DFT results

Formula	Space group	Theory	Color coordinate L*	a* (CIELAB colour)	Color parameter b*	CIE 1976 a,b chroma
CaY2Zn2	P4/mbm	r2SCAN	79	1	5	5
Nb6MnIn	Pm-3	r2SCAN	83	0.00	3	3